Simulation summary

r2SCAN+rVV10 run on BaO₂ (001) (I4/mmm) deposited on NdRhO₃ (100) (Pnma) finished: work of separation = 1.07 J/m², shortest distance across = 2.07 Å, interface dipole = -0.919 eV
r2SCAN+rVV10 run on P42/nmc HfO2(100) on I23 Bi12GeO20(110) finished: work of separation = 1.50 J/m², shortest distance across = 2.08 Å, interface dipole = 0.349 eV